With rev-vdW-DF2, we obtain for InGa3S4 (P3m1) (+1% biaxial strain in the (0001) plane) a m$_e$* of 0.16 m0.
With WC, we obtain for SnTi3Se8 (P-4) a m$_e$* of 0.98 m0.
Calculations on ordered In$_{0.75}$Ga$_{0.25}$Se (Pm) with r2SCAN+D4 yield a m$_e$* of 0.11 m0.
Calculations on Ga2S2Te (I41md) (+1.2% biaxial strain in the (001) plane) with DFT-PBEsol yield a m$_e$* of 0.39 m0.
With DFT (LDA), we obtain for PbCd4SeTe4 (R3m) a m$_e$* of 0.17 m0.
With DFT (LDA), we obtain for ZrGeO$_4$ (zirconium germanate) (R$\bar{3}$m) (+1.2% [1$\bar{1}$00]/[0001] shear strain) a m$_e$* of 0.85 m0.
Calculations on HfWO$_5$ (Pmn2$_1$) (ε = -1.5% along [001], all other strain components zero) with DFT-PBE yield a m$_e$* of 0.80 m0.
With DFT (LDA), we obtain for Bi$_4$Ti$_3$O$_{12}$ (bismuth titanate) (C2/m) (under biaxial strain of +1.6% in the (001) plane) a m$_e$* of 0.60 m0.
Calculations on cubic double perovskite Sr$_2$GaSbO$_6$ (+2% equibiaxial strain in (110), other strain components zero) with DFT-PBEsol yield a m$_e$* of 0.17 m0.
Calculations on Li5HfP3 (C2/c) with DFT-PBE (remark: doubtful) yield a m$_e$* of 0.46 m0.
With DFT-PBEsol, we obtain for LiBiV$_4$O$_{12}$ (P$\bar{1}$) a m$_e$* of 2.08 m0.
Calculations on K$_6$ZnS$_4$ (P6$_3$mc) with DFT-r2SCAN yield a m$_e$* of 0.40 m0.
Calculations on SnGeSeTe (Pm) (+5.4% shear strain between [100] and [010]) with DFT (LDA) (remark: doubtful: the gap is so narrow that the bands may be inverted) yield a m$_e$* of 0.14 m0.
Calculations on BaAlBO$_3$F$_2$ (P$\bar{6}$2c) with DFT-PBEsol yield a m$_e$* of 0.45 m0.
With DFT-PBEsol, we obtain for ZrSiO4 (P2) (on the lattice of TiSiO4) a m$_e$* of 0.84 m0.
Calculations on fluorite calcium fluoride (under biaxial strain of +1% in the (111) plane) with DFT-r2SCAN yield a m$_e$* of 0.56 m0.